| formula | space group | case | observed | method | remark | result |
|---|---|---|---|---|---|---|
| orthorhombic CrMnAs2(010) surface | Pmc2_1, #26 | 12.2 Å film | - | DFT-PBEsol | - | E_vac − EF 3.86 eV |
| hexagonal TiMoN2(11-20) surface | P-6m2, #187 | 5.7 Å film | - | r2SCAN+rVV10 | doubtful: it includes the strain energy of another functional's geometry | specific surface energy 3.19 J/m² |
| rhombohedral Ga3PO7 | R3m, #160 | - | - | rSCAN | - | calculated largest spacing between adjacent energy levels near the Fermi level 4.165 eV; calculated energy gap between occupied and unoccupied states 4.165 eV |
| trigonal CdZn7S8 | P3m1, #156 | Li atom occupying a Cd lattice site (Li_Cd), 1 in 4 | - | r2SCAN+D3(BJ)-ATM | doubtful: the moment doesn't fit the electron count, so bands are partly filled on this k-mesh | net spin magnetisation per cell 0.555 Bohr magnetons; largest local magnetic moment (spin contribution) 0.074 Bohr magnetons |
| CdZn4S4Te | R3m | - | - | Stillinger-Weber (force field) | - | stiffness matrix element C44 28.85 GPa |
| elpasolite Cs2AgInCl6 | - | - | - | DFT-PBEsol | - | polycrystalline longitudinal sound velocity 3.440 km s⁻¹; S-wave velocity of the polycrystalline material 1.716 km s⁻¹; Debye temperature from elastic constants 189.0 K |
| cubic Si7Ge | P-43m, #215 | - | - | AM05 | - | frequency of the highest optical mode at Γ in the computed cell 505.7 cm^-1; enthalpy of mixing ΔH_mix with respect to pure Fd-3m germanium and Fd-3m silicon 6.028 meV atom⁻¹ |
| orthorhombic Ti3MoSi4 | Pmmm, #47 | Fe atom occupying a Mo lattice site (Fe_Mo), under -1.5% of biaxial strain in the (010) plane (on the ordered crystal's own axes), 1 in 4 | - | DFT-PBEsol | - | unit-cell parameter a 3.440 Å; cell length b 4.333 Å; c 7.399 Å; average bond length at the dopant site (12 nearest neighbors) 2.668 Å; change in average atomic volume -1.514 % |
| rhombohedral Al2PSb(11-20) surface | R3m, #160 | 10.3 Å film | - | r2SCAN+D3(BJ) | - | specific surface energy 0.79 J/m² |
| monoclinic Sn3SiGe4 | Cm, #8 | neutral missing Ge atom (v_Ge) (next to 3 Ge and 1 Si), under -0.5% of biaxial strain in the (11-20) plane (on the ordered crystal's own axes), 32-atom cell, from the pure elements | - | DFT (LDA) | doubtful: it includes the strain energy of another functional's geometry | defect formation enthalpy ΔHf 2.37 eV |
| trigonal In2GaAlO4 | P-3m1, #164 | neutral missing O atom (v_O) (next to 3 Ga), 32-atom cell, from the pure elements | - | MACE-MPA-0 (machine-learned potential) | - | defect formation enthalpy ΔHf 3.86 eV |
| orthorhombic TiMo2(001) surface | Fmmm, #69 | 6.6 Å film | - | DFT (r2SCAN) | - | DOS near EF (about ±0.2 eV) 1.086 states/eV per atom |
| sphalerite ZnSe(110) surface | - | 8.1 Å film | surface energy 0.6 J/m² ((110) face, fracture energy, fracture experiments) | PET-OMAD-S (machine-learned potential) | - | specific surface energy 0.39 J/m² |
| orthorhombic CsK2RbN2O16Br2 | C222, #21 | - | - | DFT-PBE | - | calculated band gap 0.00 eV |
| trigonal In3AlP3As | P3m1, #156 | Si atom occupying a P lattice site (Si_P) (next to 1 Al and 3 In), 8.33% Si | - | DFT (r2SCAN) | - | unit-cell parameter a 4.117 Å; c 13.69 Å; average bond length at the dopant site (4 nearest neighbors) 2.512 Å; change in average atomic volume 0.482 % |
| tetragonal Fe5PtNi4 | P4/mmm, #123 | - | - | PET-OMat-S (machine-learned potential) | - | isotropic shear modulus μ (Hill approximation) 90.92 GPa; Hill Young's modulus EH 216.9 GPa; stiffness matrix element C11 277.2 GPa; stiffness matrix element C12 -18.36 GPa; stiffness matrix element C13 80.97 GPa; stiffness matrix element C33 221.3 GPa |